{"formula": "Si(100)-(2×1), with one NH2 and one H on each dimer, and every NH2 on the same side of the row", "case": "band of the symmetric N-H stretch of NH2 bonded to Si (4 modes per cell) at the reacting site before the step N-H* + MoO2Cl2 → N-MoO2Cl* + HCl, 1.2 nm² cell", "xc": "r2SCAN+rVV10", "remark": "not checked against measurements; this method's intensities are noisy on Si and Ge, and weak ones by twofold or more", "I_IR per cell (E ⊥ surface) [km/mol]": 11}
{"formula": "low-cristobalite SiO2(101) (single-silanol coverage: 4.9 nm⁻²)", "case": "band of the O-H stretch of weakly hydrogen-bonded OH bonded to Si (the higher in wavenumber of 2 such; one mode per cell) at the reacting site before the step Hf-O-H* + ZrCl4 → Hf-O-ZrCl3* + HCl (earlier: HfCl4 binds at O-H and loses Cl as HCl, then H2O replaces the grafted group's Cl with OH, releasing HCl (three times)), supercell cross-section 1.6 nm²", "xc": "r2SCAN+rVV10", "remark": "not checked against measurements", "I_IR per cell (E ⊥ surface) [km/mol]": 15}
{"formula": "hydroxylated α-Al2O3(0001), with 15.3 bridging OH per nm²", "case": "band of the symmetric Si-H stretch of SiH3 bonded to O (one mode per cell) at the reacting site after the step O-H* + SiH3(NSi2H6) → O-SiH3* + disilazane, 1.4 nm² cell", "xc": "rev-vdW-DF2", "remark": "not checked against measurements; the product may have lower forms", "I_IR per cell (E ⊥ surface) [km/mol]": 28}
{"formula": "Ge(100)-(2×1) surface made up of H–Ge–Ge–OH dimers with all OH groups on one side of the row", "case": "band of the bend of GeH bonded to three Ge (8 modes per cell), supercell cross-section 1.3 nm²", "xc": "rev-vdW-DF2", "remark": "not checked against measurements", "I_IR per cell (E ⊥ surface) [km/mol]": 3.5}
{"formula": "(-111) facet of monoclinic HfO2 hydroxylated to 2.3 terminal and 2.3 bridging OH sites per nm²", "case": "band of the antisymmetric Mo-C stretch of C bonded to Mo and O (mixed with the skeletal bend at Mo bonded to five C and O; skeletal bend at C bonded to Mo and O; the lower in wavenumber of 2 such; one mode per cell) at the reacting site after the step Mo(CO)6 → Mo(CO)5* + CO, supercell cross-section 1.3 nm²", "xc": "r2SCAN+rVV10", "remark": "not checked against measurements; the product may have lower forms", "I_IR per cell (E ⊥ surface) [km/mol]": 2.0}
{"formula": "(0001)-oriented β-Si3N4 with 6.0 NH2 and 6.0 NH surface species per nm²", "case": "band of the antisymmetric N-C stretch of CH3 bonded to N (mixed with the skeletal bend at Hf bonded to five N; rock of CH3 bonded to N; 2 modes per cell) at the reacting site after the step N-H* + Hf(NMe2)4 → N-Hf(NMe2)3* + HNMe2, supercell cross-section 1.5 nm²", "xc": "DFT-PBEsol", "remark": "not checked against measurements; the product may have lower forms", "I_IR per cell (E ⊥ surface) [km/mol]": 13}
{"formula": "amorphous Ta2O5 with 4.7 OH/nm²", "case": "band of the O-H stretch of OH bonded to Ta (3 modes per cell), supercell cross-section 1.3 nm²", "xc": "DFT-PBEsol", "remark": "not checked against measurements; one small patch, and a learned potential made the glass; rough, from few k-points", "infrared intensity per cell, sum of the two in-plane polarizations [km/mol]": 76}
{"formula": "(10-10) face of AlN whose topmost Al atoms each carry one NH2 and whose topmost N atoms each carry one H", "case": "band of the antisymmetric deformation of CH3 bonded to N (12 modes per cell) at the reacting site after the step N-H* + Hf(NMe2)4 → N-Hf(NMe2)3* + HNMe2, supercell cross-section 0.9 nm²", "xc": "r2SCAN+rVV10", "remark": "not checked against measurements; noisy force constants; the product may have lower forms", "I_IR per cell (E ⊥ surface) [km/mol]": 14}
{"formula": "hydroxylated MgO(111), with 13.1 bridging OH per nm²", "case": "band of the rock of CH3 bonded to Si (the highest in wavenumber of 3 such; 3 modes per cell) at the reacting site after the step O-H* + SiMe3(NMe2) → O-SiMe3* + HNMe2, 0.9 nm² cell", "xc": "rev-vdW-DF2", "remark": "not checked against measurements; the product may have lower forms", "I_IR per cell (E ⊥ surface) [km/mol]": 2.3}
{"formula": "clean Ru(0001)", "case": "band of the symmetric C-H stretch of CH3 bonded to O (one mode per cell) at the reacting site before the step OMe* + H* → MeOH (earlier: MeOH dissociates at a bond to H), supercell cross-section 1.0 nm²", "xc": "r2SCAN+rVV10", "remark": "not checked against measurements", "I_IR per cell (E ⊥ surface) [km/mol]": 12}